Calculated properties

With r2SCAN+U+rVV10, we obtain for monoclinic MnSO₃·3H₂O an effective mass of electrons at an angle of 16° to the crystallographic a axis of 4.5 m0, an electron effective mass at 16° from the normal to the ab plane of 7.5 m0 and a m_e* along b of 13 m0.
Calculations on BeSb₂O₆ [#136] with DFT (r2SCAN) yield an electron effective mass in the ab plane of 0.34 m0 and an electron effective mass along c of 0.29 m0.
With DFT (r2SCAN), we obtain for CdCu₂GeSeS₃ [#8] an electron effective mass at 7° from the normal to the ab plane of 0.12 m0, an effective mass of electrons at an angle of 7° to the crystallographic a axis of 0.14 m0 and a m_e* along b of 0.15 m0.
With r2SCAN+U+rVV10, we obtain for VSn₂TlBr₈ [#2] an effective electron mass along a direction 2° from [010] of 1.9 m0 and an electron effective mass at 5° from the c axis of 20 m0.
With r2SCAN+U+rVV10, we obtain for MoPbLi₂Cl₈ [#2] a conduction-band effective mass 5° off the bc-plane normal of 2.4 m0 and an effective electron mass along a direction 3° from [010] of 8.3 m0.
With DFT (r2SCAN), we obtain for Rb₂EuC₂O₆ [#166] an electron effective mass in the ab plane of 0.59 m0 and an electron effective mass along c of 1.2 m0.
With r2SCAN+rVV10, we obtain for C13H16BF2NO3 [P1] an electron effective mass along a of 2.4 m0.
With r2SCAN+rVV10, we obtain for C₃₁H₁₆BF₁₃N₂ [#1] an electron effective mass at 16° from the c axis of 7.1 m0, a conduction-band effective mass 17° off the bc-plane normal of 10 m0 and an effective electron mass along a direction 10° from [010] of 34 m0.
Calculations on PbRb₄Br₆ [#167] with r2SCAN+rVV10 yield an electron effective mass in the ab plane of 3.7 m0 and an electron effective mass along c of 2.1 m0.
Calculations on Zn₄KAs₂P [#123] with DFT (r2SCAN) yield an electron effective mass in the ab plane of 0.17 m0.
Calculations on Sc₃CeLi₄Se₈ [#166] with DFT (r2SCAN) yield an electron effective mass in the ab plane of 0.61 m0 and an electron effective mass along c of 1.0 m0.
With DFT (r2SCAN), we obtain for RbCuHgF6 [Imma] a m_e* along b of 1.5 m0, an electron effective mass along c of 22 m0 and an electron effective mass along a of 27 m0.